Computed values

## rhombohedral lanthanum iron oxide (R-3c), -3% uniaxial strain along [0001]
optB86b-vdW results
magnetic moment: 0.7 μB/atom
experiment: unstrained LaFeO3 (orthorhombic perovskite, Pnma): saturation moment per atom 0.0088 μB (single crystal, in a saturating field, weak ferromagnetic moment of canted antiferromagnet)

## SrCo3Ga2 (P6/mmm)
DFT (PBEsol) results
remark: doubtful
magnetic moment: 0.3 μB/atom